According to HSE06 on r2SCAN geometries, an In atom (bonded to 6 O; to 5 O without the defect; 3.85 Å from the defect) at an O vacancy holding one H (charge -1; as H on metal; the missing O was bonded to 3 In; nearest metals In at 2.1 Å, In at 2.2 Å, In at 2.3 Å, In at 2.6 Å and In at 3.6 Å) in amorphous mixed oxide of indium, gallium and zinc in the atomic proportions 10:1:1 (remark: such values missed their lab check, which had only other elements; a learned potential made the glass; it may ionize in a larger cell; metals trap two of the electrons, and in HSE06 such forms are almost never as stable as charge +1) has a QCC C_Q for In-115 of 203 MHz.